First-principles data

F-43m InAs(100) on F-43m TiPtGe(100), fit 3 by r2SCAN+rVV10 => ideal work of separation (W$_{sep}$) 2.90 J/m², shortest nearest-neighbor distance across the interface 2.57 Å, interface dipole 1.44 eV
Pnma GeS(100) on Fm-3m NaCl(110) by r2SCAN+rVV10 => ideal work of separation (W$_{sep}$) 0.275 J/m², shortest nearest-neighbor distance across the interface 3.02 Å, interface dipole 0.0532 eV
Pnma TcP3(100) on P63mc ZnO(10-10) by r2SCAN+rVV10 => ideal work of separation (W$_{sep}$) 1.52 J/m², shortest nearest-neighbor distance across the interface 1.70 Å, interface dipole 0.578 eV
Fm-3m Ca(110) on Pnnm RuSb2(110) by r2SCAN+rVV10 (remark: this method failed a lab check: work of separation) => ideal work of separation (W$_{sep}$) 2.35 J/m²
P4/mcc TaTe4(110) on R-3m SrCN2(01-12), fit 2 by r2SCAN+rVV10 (remark: this method failed a lab check: work of separation) => ideal work of separation (W$_{sep}$) 0.229 J/m²
Fm-3m SrF2(111) on Cmcm CaSO4(100) by r2SCAN+rVV10 => ideal work of separation (W$_{sep}$) 0.609 J/m², shortest nearest-neighbor distance across the interface 2.11 Å, interface dipole -0.00887 eV
Cmc21 Si2N2O(010) on P63/mmc BN(0001) by r2SCAN+rVV10 => ideal work of separation (W$_{sep}$) 0.364 J/m², shortest nearest-neighbor distance across the interface 1.60 Å, interface dipole 0.407 eV
Fm-3m Ag(100)/Pa-3 RuS$_{2}$(100) interface by r2SCAN+rVV10 (remark: this method failed a lab check: work of separation) => ideal work of separation (W$_{sep}$) 1.33 J/m²